First-principles data

We ran r2SCAN on LaFeSn2 (P-1, #2) and found that its number of electrons in occupied 5d states per La atom is 2.2, its DOS-weighted average of E − EF over occupied La 5d states is -2.18 eV, its number of electrons in occupied 4f states per La atom is 0.2, its DOS-weighted average of E − EF over occupied La 4f states is -1.42 eV, its number of electrons in occupied 3d states per Fe atom is 6.8 and its DOS-weighted average of E − EF over occupied Fe 3d states is -2.44 eV. When ScCoSn2 (Cmcm) is calculated with r2SCAN, the number of electrons in occupied 3d states per Sc atom is 1.9, the DOS-weighted average of E − EF over occupied Sc 3d states is -2.11 eV, the number of electrons in occupied 3d states per Co atom is 8.1, the DOS-weighted average of E − EF over occupied Co 3d states is -1.66 eV, the number of electrons in occupied 5s states per Sn atom is 1.4 and the DOS-weighted average of E − EF over occupied Sn 5s states is -8.14 eV. We ran r²SCAN+rVV10 on Sr4AsSe2Cl (I4/mmm) and found that its number of electrons in occupied 3p states per Cl atom is 5.8 and its VBM-referenced center of mass of the occupied Cl 3p partial DOS is -5.27 eV. We ran r2SCAN on TiNb6In2 (C2/m, #12) and found that its number of electrons in occupied 5p states per In atom is 2.3 and its DOS-weighted average of E − EF over occupied In 5p states is -2.64 eV. When RhTeI (C2/m, #12) is calculated with r²SCAN+rVV10, the number of electrons in occupied 5p states per I atom is 5.2 and the VBM-referenced center of mass of the occupied I 5p partial DOS is -3.34 eV. When NaIO2F2 (Cmcm) is calculated with r2SCAN, the number of electrons in occupied 5p states per I atom is 2.2, the VBM-referenced center of mass of the occupied I 5p partial DOS is -4.72 eV, the number of electrons in occupied 2p states per O atom is 4.9, the VBM-referenced center of mass of the occupied O 2p partial DOS is -1.58 eV, the number of electrons in occupied 2p states per F atom is 5.6 and the VBM-referenced center of mass of the occupied F 2p partial DOS is -3.11 eV. When V3MnFe2 (P4/mmm, #123) is calculated with r2SCAN, the number of electrons in occupied 3d states per V atom is 3.9, the DOS-weighted average of E − EF over occupied V 3d states is -2.26 eV, the number of electrons in occupied 3d states per Mn atom is 5.8, the DOS-weighted average of E − EF over occupied Mn 3d states is -2.74 eV, the number of electrons in occupied 3d states per Fe atom is 6.7 and the DOS-weighted average of E − EF over occupied Fe 3d states is -3.28 eV. We ran r2SCAN on CrPd9Sn2 (P4/mmm) and found that its number of electrons in occupied 5p states per Sn atom is 2.4 and its DOS-weighted average of E − EF over occupied Sn 5p states is -4.36 eV.